Computed values

Calculations on substitutional Re on the Zn site (Re(Zn)) in MgZn₃Se₄ (P-43m) (an ordered alloy) with r²SCAN yield a distance between Re and its nearest neighbor Se in the -1 charge state of 2.52 Å and a rhenium displacement from the lattice site in the -1 charge state of 0.53 Å.